Simulation summary

Sr3AlN3 (P63/m), (0001) surface plane, t_film = 5.3 Å | GGA-PBEsol | specific surface energy 0.57 J m-2
BVS4 (I-4), (100) surface plane, t_film = 10.1 Å | GGA-PBEsol | specific surface energy 0.26 J m-2